Computed values

a near-interface Si vacancy, SiO2 on the polar faces of 4H SiC, model no. 3 (3.2 Å into the 4H-SiC from interface 1, the Si face, (0001), of 4H-SiC against SiO2, at a site bonded to 4 C) was studied in HISS (remark: one site in one model; the same calculation in HSE06 missed its lab check), where its effective correlation energy U (charge -2) equals 0.70 eV and its effective correlation energy U (charge -3) equals 0.59 eV.

The etch step (*O)2SiF2 + CF3(g) → (*O)SiF2(CF3) + *O• (CF3• breaking the Si-O back bond, from the Si side) on α-quartz SiO2(0001) with 9.7 F per nm² (1.44 nm² cell) was studied in ωB97M-V//r²SCAN+rVV10 (remark: r2SCAN+rVV10 missed its lab check on barriers; semilocal DFT tends to lower or remove radicals' barriers), where its activation barrier (from the adsorbed state) equals 2.82 eV, its transition-state energy (relative to the separated reactants) equals 2.66 eV, its reverse barrier equals 0.25 eV and its overall barrier (largest rise from any state to a later one) equals 2.82 eV.

Within HSE06 on r²SCAN geometries, wurtzite CdSe (P6₃mc) in which Br replaces 6.25% of the Se atoms, a dopant density of 1.1×10²¹ cm⁻³ (periodic array of neutral dopants, at the undoped r2SCAN+rVV10 lattice, no spin-orbit coupling) (remark: not checked against measurements) is found to have a Fermi level above the conduction band edge of 1.537 eV.

A B atom (in BCl2; bonded to 2 Cl, and to 3 Ta of the surface) of the adsorbed product of the step BCl3 → BCl2* + Cl* on bare Ta(110) (coverage 0.81 per nm²) was studied in r²SCAN+rVV10 (remark: the product may have lower forms), where its shortest bond length B-Cl equals 1.78 Å, its longest bond length B-Cl equals 2.01 Å, its shortest bond length B-Ta (to the surface) equals 2.22 Å, its longest bond length B-Ta (to the surface) equals 2.55 Å and its height above the adsorbate-free surface's top heavy atom equals 1.8 Å.

Barium at the gallium position (Ba_Ga) in β-Ga2O3 [C2/m] (tetrahedral Ga site, charge -1, no free-carrier scattering, 1e20 defects/cm³, averaged over directions) was studied in HSE06 (partly with r²SCAN force constants) + T-matrix and Boltzmann transport (remark: the same calculation in r2SCAN missed its lab check on dopants that give free carriers; the defect's scattering is probably a little low), where its lattice thermal conductivity at 300 K (free paths limited by boundaries to 20 nm) equals 4.28 W/(m K), its lattice thermal conductivity at 300 K (free paths limited by boundaries to 100 nm) equals 5.84 W/(m K) and its lattice thermal conductivity at 300 K (free paths limited by boundaries to 1000 nm) equals 7.90 W/(m K).

a single S atom on a pristine freestanding 1H-WSe2 monolayer (at the transition state for passing through) was studied in HSE06-D3(BJ) on r²SCAN+rVV10 geometries (remark: bonds of the sheet break open; the guest pulls one of the sheet's atoms from its place), where its theoretical gap between the filled and empty levels at Γ (in a periodic sheet of 81 atoms) equals 1.30 eV.

Within TASK, O_i near the m-ZrO2(001)/a-SiO2 interface (3.6 Å into the monoclinic ZrO2 from interface 1, bonded to 1 O + 3 Zr at charge +2, bonded to 3 Zr at charge -2) (remark: one site in one model; a metastable level in HSE06; its depth differs with its charge; the same calculation in HSE06 missed its lab check) is found to have a transition level above valence band of monoclinic ZrO2 (+2/+1) of 0.92 eV.

near-interface O vacancy in SiO2/Si(001) (0.5 Å into the amorphous SiO2 from interface 1) was studied in HISS (remark: one site in one model; shallow levels aren't counted), where its stable charge across the gap of Si equals 0.00 e.

An O atom (bonded to 2 Ga and 1 Zn; 2.92 Å from the defect) at an O vacancy holding one H (charge -1; as H on metal; the missing O was bonded to 2 Ga and 1 Zn; nearest metals Ga at 1.4 Å, Zn at 1.8 Å, Ga at 2.2 Å, Ga at 3.1 Å and Ga at 3.2 Å) in Ga-Zn-O in the amorphous phase (Ga:Zn at. ratio 2:1) was studied in LAK on r²SCAN geometries (remark: such values missed their lab check; a learned potential made the glass; metals trap two of the electrons), where its quadrupole coupling C_Q of ¹⁷O equals 5.07 MHz.

Within RPBE, a single Ta adatom at a B step (with a triangular microfacet) of Ir(111) (remark: the same calculation in r2SCAN+rVV10 missed its lab check on metal adatoms) is found to have an adsorption energy at the step's foot, from the free atom (negative if bound) of -8.363 eV.

Within HSE06 on r²SCAN geometries, an O atom (bonded to 1 In and 3 Zn; 3.77 Å from the defect) at interstitial H (charge -1; as a hydroxyl; nearest metals Zn at 2.3 Å, Zn at 2.3 Å, Zn at 2.5 Å, Zn at 2.5 Å and In at 2.6 Å) in In-Zn-O in the amorphous phase (In:Zn at. ratio 1:5) (remark: such values missed their lab check; a learned potential made the glass; it may ionize in a larger cell; metals trap two of the electrons, and in HSE06 such forms are almost never as stable as charge +1) is found to have a quadrupole coupling C_Q of ¹⁷O of -1.26 MHz.

Within DFT-r2SCAN, an additional O atom in a-Ni50Ta50 (in one cell, at the highest saddle of the easiest endless path, with nearby atoms Ni 1.87, Ta 2.01, Ta 2.05, Ta 2.12 Å away, without zero-point energy) (remark: not checked against measurements; for H in metallic glasses such barriers are mostly above the measured ones; a learned potential made the glass) is found to have an activation energy of permeation (per atom, from triplet O2 gas) of -1.83 eV.

Vacancy-mediated rhodium diffusion in TiN [Fm-3m] (on N's site, paired with a vacancy of N) was studied in optB86b-vdW on r²SCAN geometries (remark: not checked against measurements), where its solute-vacancy binding energy (positive if they attract) equals 0.04 eV.

the (30-31)/[1-210] symmetric tilt GB in hcp Ru (pulled along its normal at 0 K with the lateral lattice held, 60-site bicrystal 2.7 Å across at its narrowest with boundaries 12 Å apart, 450 eV cutoff, strain counted from the clean bicrystal's length, tension positive) was studied in DFT-r2SCAN (remark: a lower structure of the boundary may exist; the cell's two boundaries interact), where its normal stress (at 14.25% strain) equals 30.6 GPa.

Within DFT-r2SCAN, GaSb (F-43m) with Zn on 6.25% of the Ga sites (1.1×10²¹ cm⁻³) (periodic array of neutral dopants, at the undoped r2SCAN+rVV10 lattice, no spin-orbit coupling) (remark: not checked against measurements) is found to have a Fermi level below the valence band edge (undoped host with as many holes in jellium) of 0.385 eV.

Within LAK on r²SCAN geometries, the 14 Ga atoms in amorphous In-Ga-Zn oxide (In:Ga:Zn = 2:1:2) (defect-free, quenched sample 6) (remark: such values missed their lab check; a learned potential made the glass) is found to have a mean size of the quadrupole coupling C_Q of ⁷¹Ga (over all) of 18.5 MHz, a mean size of the quadrupole coupling C_Q of ⁷¹Ga (over the 9 bonded to 4 O) of 16.5 MHz and a mean size of the quadrupole coupling C_Q of ⁷¹Ga (over the 5 bonded to 5 O) of 22.0 MHz.

Within DFT-r2SCAN, sulfur at the oxygen position (S_O) in alpha-quartz GeO2 (net spin 0 μB at charge +2 and 1 μB at charge +1, in a metastable form at charge +1) (remark: it has rearranged away from the named sites; the same atoms are lower as another defect) is found to have a mass-weighted displacement ΔQ between the charge states (+2/+1) of 7.89 amu^½ Å and a largest displacement of an atom between the charge states (+2/+1) of 0.47 Å.

One triplet O2 molecule in Nb2O5 in non-crystalline form (at one cell's bottleneck, centred 1.9 Å from the nearest atom of the undisturbed glass, closest contact O to O 2.32 Å, at the transition state) was studied in r²SCAN+rVV10 (remark: a learned potential made the glass; the search can miss sites where the gas takes an electron or reacts; what the saddle joins is unconfirmed; the top is approximate, as no saddle converged), where its harmonic wavenumber of the guest with the glass held still (highest mode) equals 1510 cm-1, its harmonic wavenumber of the guest with the glass held still (2nd highest mode) equals 340 cm-1, its harmonic wavenumber of the guest with the glass held still (3rd highest mode) equals 310 cm-1, its harmonic wavenumber of the guest with the glass held still (4th highest mode) equals 240 cm-1 and its harmonic wavenumber of the guest with the glass held still (5th highest mode) equals 230 cm-1.

Within rev-vdW-DF2, an ordered monolayer of the carboxylic acid C5H10O2 (R-COOH → RCOO* + ½ H2, R = butyl) on bare Al(111) surface (3.63 molecules per nm², 1 per cell) is found to have a number of gauche bonds in the tails of 0 per cell, a mean number of bonds to the surface of 2 per molecule and a mean bond length from the molecule's O to the surface's Al of 1.93 Å.

Within LAK on r²SCAN geometries, an O atom (bonded to 3 Ga at 1.85 to 1.89 Å) in Ga-Zn-O in the amorphous phase (Ga:Zn at. ratio 5:1) (defect-free, quenched sample 3) (remark: such values missed their lab check; a learned potential made the glass) is found to have a quadrupole coupling C_Q of ¹⁷O of 6.08 MHz.

bixbyite Y2O3(111), initially bare, in which S has replaced 1.5 O nm⁻² (1.94 nm² cell) was studied in RPBE//r²SCAN+rVV10, where its shift of the vacuum level from the unmodified surface (against the potential deep in the slab) equals 0.96 eV.

Within DD-RSH-CAM, bismuth at the titanium position (Bi_Ti) in tetragonal BaTiO3 [P4mm] (remark: the perfect host is probably unstable at 0 K; this method missed its lab check) is found to have a highest stable charge of 1 e and a lowest stable charge of -1 e.

An O atom (neighbours Ga at 1.88 Å (which has 4 O), Zn at 2.14 Å (4 O), In at 2.14 Å (5 O), In at 2.18 Å (6 O); 2.6 Å from the defect) at an O vacancy (charge 0; the missing O was bonded to 2 In and 2 Zn; nearest metals Zn at 1.4 Å, Zn at 1.5 Å, In at 2.4 Å, In at 2.6 Å and Zn at 3.6 Å) in a-InGaZnO (In:Ga:Zn = 3:1:1) was studied in HSE06 ΔSCF on r²SCAN geometries (remark: not checked against measurements; a learned potential made the glass), where its core-level O 1s binding-energy shift (relative to its element's mean in the defect-free film) equals 0.47 eV.

Within DFT-r2SCAN, calcium and tantalum co-doped HfO2, monoclinic P21/c polymorph, 6.25% and 12.5% of cation sites respectively (stress-free, one quasi-random Hf26Ta4Ca2O64 cell) is found to have a mean static permittivity (at fixed strain) of 18.5, a lowest principal static permittivity (at fixed strain) of 15.1, a middle principal static permittivity (at fixed strain) of 19.4 and a highest principal static permittivity (at fixed strain) of 21.2.

The magnesium–zirconium complex (Mg_Al–Zr_Al) in wurtzite AlN [P63mc] (in its lowest form at each charge) was studied in HSEsol (remark: its two charges lie on unlike sites or axes; not checked against measurements), where its transition level above valence band (+1/0) equals 0.18 eV, its pressure coefficient of the transition level's height above the valence band (+1/0) equals -6 meV/GPa and its pressure coefficient of the transition level's depth below the conduction band (+1/0) equals 49 meV/GPa.

an extra Ir atom in amorphous TiSi2O6 (charge +1, mean over cells) was studied in DFT-r2SCAN (remark: a learned potential made the glass), where its Bader charge of Ir (at the transition state of migration) equals 0.67 e, its net spin moment (at the transition state of migration) equals 0.0 μB, its distance from Ir to its nearest atom (at the transition state of migration) equals 2.04 Å and its strain energy of the glass (at the transition state of migration) equals 2.06 eV.

Within HSE06 on r²SCAN geometries, an O atom (bonded to 4 In; 2.72 Å from the defect) at interstitial H (charge -1; as H on metal; nearest metals In at 2.1 Å, In at 2.2 Å, In at 2.4 Å, In at 2.5 Å and In at 3.2 Å) in amorphous In2O3 (remark: such values missed their lab check; a learned potential made the glass; usually not the lowest form at this charge; includes a lasting rearrangement of the glass) is found to have a quadrupole coupling C_Q of ¹⁷O of 2.09 MHz.

the gas-phase dissociative ionization e⁻ + Si(GeH3)(NMe2)3 → Si(GeH3)(NMe2)2⁺ + NMe2 + 2 e⁻ was studied in PBE0-D3(BJ)//ωB97X-D3(BJ) (remark: not checked against measurements), where its thermochemical threshold energy at 0 K equals 9.15 eV.

Within optB88-vdW on rev-vdW-DF2 geometries, an ordered monolayer of the amine C12H27N (R-NH2 → RNH2*, R = dodecyl) on bare Ti(0001) surface (remark: this kind of calculation missed its lab check; r2SCAN+rVV10's magnetism here may be an artefact; at one density or more, without spin, though the layer may be magnetic) is found to have a packing density with the lowest energy per molecule (out of 3.85, 4.49 and 5.39) of 3.85 molecules/nm².

AlSb (F-43m) with Si on 1.56% of the Sb sites (2.7×10²⁰ cm⁻³) (periodic array of neutral dopants, at the undoped r2SCAN+rVV10 lattice, no spin-orbit coupling) was studied in DFT-r2SCAN (remark: the same calculation in HSE06 missed its lab check), where its theoretical change in the band gap (undoped host with as many holes in jellium) equals 0.009 eV, its optical effective mass (undoped host with as many holes in jellium) equals 0.401 m_e and its unscreened plasma energy (undoped host with as many holes in jellium) equals 0.959 eV.

Within optB86b-vdW, an antiparallel bilayer of CdI2-type ZnBr2 in AbC CbA stacking (sites lettered from the bottom, anions in capitals) (remark: not checked against measurements; sensitive to the choice of valence shells) is found to have an energy relative to AbC AcB stacking of 57.01 meV per unit cell and an interlayer spacing between the facing atomic planes of 3.800 Å.

Within rev-vdW-DF2, Re_3 on hydroxylated m-HfO2(-111) (2.3 terminal and 2.3 bridging OH groups per nm²) (lowest form found, including any reaction with the surface) (remark: the same calculation in r2SCAN+rVV10 missed its lab check; it reacts with the surface, and a lower structure may well be missing) is found to have an energy per atom relative to the bulk metal of 3.26 eV and a binding energy per atom against free atoms (positive if bound) of 4.82 eV.